| Compound | Case | Method | Remark | Result |
|---|---|---|---|---|
| amorphous In-Zn mixed oxide with a molar In-to-Zn ratio of 1:5 | O atom (of a hydroxyl; neighbours Zn at 1.97 Å (which has 5 O), Zn at 2.03 Å (5 O), Zn at 2.10 Å (5 O); H at 0.969 Å; 0.97 Å from the defect) at interstitial H (charge +1; as a hydroxyl; nearest metals Zn at 2.4 Å, Zn at 2.5 Å, Zn at 2.6 Å, Zn at 2.6 Å and Zn at 2.7 Å) | r2SCAN | such values missed their lab check; a learned potential made the glass; includes a lasting rearrangement of the glass | ¹⁷O quadrupolar coupling constant C_Q -6.66 MHz; η (EFG) 0.10 |
| non-crystalline silicon oxycarbide containing 9 atom % C but no H (simulation cell Si₄₂C₁₀O₆₄) | one H2O molecule, at the TS, bottleneck of one cell, ring = 7 Si + 7 O, d(bottleneck center–nearest atom) = 2.28 Å in the unperturbed host, guest–host d_min = 1.88 Å for H···O | r²SCAN+rVV10 | the glass is a bond-switching model; for the intact gas, which may also react with the glass | rigid-host harmonic ω_max of the guest 3880 cm⁻¹; guest harm. vib. freq. (2nd highest, glass fixed) 3780 cm⁻¹; 3rd highest harmonic normal-mode frequency of the gas species with the glass network fixed 1590 cm⁻¹; 4th highest harmonic frequency from the guest-only partial Hessian 500 cm⁻¹; 5th highest harmonic frequency from the guest-only partial Hessian 400 cm⁻¹; 6th highest harmonic frequency from the guest-only partial Hessian 370 cm⁻¹ |
| amorphous In-Zn oxide (In:Zn = 1:3) | Zn atom (neighbours O at 1.95, 2.00 and 2.05 Å; H at 1.69 Å; nearest metal Zn at 2.93 Å; 1.69 Å from the defect) at interstitial H (charge -1; as H on metal; nearest metals Zn at 1.7 Å, In at 1.9 Å, Zn at 2.6 Å, Zn at 2.8 Å and Zn at 3.2 Å) | r2SCAN | such values missed their lab check; a learned potential made the glass; usually not the lowest form at this charge | nuclear quadrupole coupling constant C_Q of ⁶⁷Zn 16.1 MHz; η (EFG) 0.83 |
| layered hexagonal (held flat) Al0.75Sc0.25N with Ga on 25% of the cation sites | stress-free, one quasi-random Al24Sc12Ga12N48 cell | HSE06 on r²SCAN+rVV10 geometries | not checked against measurements | ΔEv relative to wurtzite (anion alignment) 1.18 eV; CBO with respect to the wurtzite phase (anion-aligned, positive if higher than in wurtzite) -0.23 eV |
| L21 YAu₂In | after r2SCAN structural relaxation | HSE06 | - | ballistic-limit conductance per cross-sectional area, current crossing the (001) plane 0.595 ×10¹⁵ S/m²; ballistic-limit conductance per cross-sectional area, current crossing the (110) plane 0.593 ×10¹⁵ S/m²; ballistic-limit conductance per cross-sectional area, current crossing the (111) plane 0.633 ×10¹⁵ S/m² |
| unsupported 8-cation-layer (110) slab cleaved from ferroelectric o-HfO₂ (Pca21) | polar along c, each face carrying 4 H₂O per 36 Å² surface cell | one-shot HSE06 on r²SCAN+rVV10 orbitals and geometries | not checked against measurements | energy measured from the monoclinic (P21/c) bulk and a reservoir of free H₂O at 0 K -68.6 meV per cation; E(parent bulk) − E(monoclinic P21/c bulk) 71.9 meV per cation |
| gaseous Rh(PH3) | name: (phosphine)rhodium | binary-encounter-Bethe (BEB) theory on Hartree-Fock orbitals with an ωB97M-V threshold | not checked against measurements; Hartree-Fock's electronic state may differ from DFT's | total electron-impact ionization cross section at 8 eV 0.139 Å²; total electron-impact ionization cross section at 10 eV 0.744 Å²; total electron-impact ionization cross section at 12 eV 1.72 Å²; total electron-impact ionization cross section at 15 eV 3.29 Å²; total electron-impact ionization cross section at 20 eV 5.91 Å²; total electron-impact ionization cross section at 30 eV 9.10 Å² |
| In in place of one Ir atom 2.2 Å below the stepped Ir(211) surface | - | rev-vdW-DF2 | this method missed its lab check on pure metals | energy change on replacing one iridium atom with indium drawn from gaseous InH₃ less 3/2 H₂, the removed atom going to solid iridium -1.69 eV; segregation energy ΔE_seg referenced to a like site 4.6 Å beneath the surface (negative values favour this site) -0.42 eV |
| wurtzite Al0.75Sc0.25N with Mg on 6.25% of the cation sites and compensating vacancies on 2.08% of the N sites | stress-free, one quasi-random Al33Sc12Mg3N47 cell, uniform polarization reversal through the layered hexagonal structure | PBEsol | - | spontaneous polarisation along c, taken as half the switched charge 106.3 μC cm⁻² |
| SiOCH, modeled as methylated amorphous SiO₂ with 2.8 Si-CH₃ and 1.4 OH per nm² | reaction OH* + tBuCOOH → O2CtBu* + H2O (tBuCOOH = pivalic acid), at a gas pressure of 10 Pa, in a 1.45 nm² simulation cell | transition-state theory on HSE06-D3(BJ)//r²SCAN+rVV10 | r2SCAN+rVV10 missed its lab check on sticking probabilities; one patch of a glass that a learned potential made; the slab may have a lower form | Arrhenius Ea of the reaction from the adsorbed state at 250 °C 1.06 eV; base-10 logarithm of the unimolecular rate constant from the adsorbed state in s⁻¹ at 250 °C 1.8; decadic logarithm of the reverse reaction rate constant, k in s⁻¹, at 250 °C 7.2; log10 of the reaction probability per impingement at T = 250 °C -7.9 |
| non-crystalline Al₂O₃ carrying 7.2 OH per nm² of surface | surface O atom (bonded to H and 2 Al; donating an H bond to O; 2.5 Å below the adsorbate-free surface's top heavy atom) beside intact adsorbed TaF5, surface coverage 0.90 nm⁻² | r²SCAN+rVV10 | one small patch, and a learned potential made the glass; the surface is metastable, as it has a lower form; a bond of the surface opens | length of the O–H bond 1.00 Å; shortest O-Al bond distance 1.79 Å; maximum O–Al bond length 1.80 Å; r(H···O) as hydrogen-bond donor 1.78 Å |
| Ru(0001) with 4.0 F/nm² on the terrace | etch step *RuO2F + *F → RuO2F2(g) (the Ru is an adatom, and takes F from the terrace), 1.01 nm^2 surface supercell | rev-vdW-DF2//r²SCAN+rVV10 | not checked against measurements; a higher saddle may lie on the way; the path was followed in a higher electronic state | effective activation energy Ea,eff (largest uphill climb from any state to a later one, desorption included) 4.98 eV |